Calculated properties

## Si(100)-(2×1):H with H–Si–Si–H dimers, B atom (in B2H5; bonded to 4 H and B) of the adsorbed product of the step Si-H* + B2H6 → Si-B2H5* + H2, coverage 0.85 per nm²
r2SCAN ΔSCF on r2SCAN+rVV10 geometries results
remark: its lab check passed, but had no case like this; the product may have lower forms; less sure, as electrons probably drifted into a level that the hole pulls down
B 1s BE (vs. E_vac of the adsorbate-free surface, one-point calibration to experiment): 194.74 eV

## clean α-Al2O3(0001) surface, B atom (bonded to 3 Cl, and to O of the surface) of intact adsorbed BCl3, coverage 0.73 per nm²
PBEsol ΔSCF on r2SCAN+rVV10 geometries results
remark: its lab check passed, but had no case like this; at best metastable, as a reacted form is lower; a bond of the surface opens
B 1s BE (vs. E_vac of the adsorbate-free surface, one-point calibration to experiment): 199.17 eV